Calculated properties

## N on O's site near the interface of amorphous Al2O3 on amorphous InGa3Zn2O8, 0.2 Å into the amorphous InGa3Zn2O8 from interface 1, at a site bonded to 1 Al + 1 Ga + 1 Zn
TASK results
remark: one site in one model; a metastable level in HSE06; includes a wider rearrangement of the stack; not converged with the cell's size; the same calculation in HSE06 missed its lab check
ε(+2/+1) − E$_{VBM}$, a-InGa$_{3}$Zn$_{2}$O$_{8}$: 1.41 eV